Ca₂SbCl (112̄0) (space group P3m1), slab thickness = 6.9 Å; PBEsol; VBM depth below vacuum: 3.89 eV
sodium bismuth disulfide (112̄0) (space group R3̄m), slab thickness = 4.1 Å; revPBE; VBM depth below vacuum: 4.84 eV
diamond cubic Si (space group Fd-3m), (111) surface, 12.5 Å film, hydrogen-capped; rSCAN; VBM depth below vacuum: 4.98 eV
BaSnS2 (space group P21/c), (010) surface, 6.0 Å film; r2SCAN; VBM depth below vacuum: 4.00 eV